Formula; Case; Functional; Remark; Core-level C 1s binding-energy shift (relative to C bonded to 3 H and Si in gaseous SiMe3(OEt)) [eV]; Initial-state part of the C 1s shift (relative to C bonded to 3 H and Si in gaseous SiMe3(OEt)) [eV]; Final-state (screening) part of the C 1s shift (relative to C bonded to 3 H and Si in gaseous SiMe3(OEt)) [eV]
a-SiO2 functionalized with OH at 4.1 groups/nm²; "C atom (in C4H11OSi; bonded to 3 H and Si; one of 2 alike) of the adsorbed product of the step O-H* + SiMe3(OEt) → O-SiMe2(OEt)* + CH4, adsorption density 0.69 nm⁻²"; r2SCAN ΔSCF on r2SCAN+rVV10 geometries; "not checked against measurements; one small patch, and a learned potential made the glass; the surface is metastable, as it has a lower form; the product may have lower forms"; 0.06; 0.62; -0.56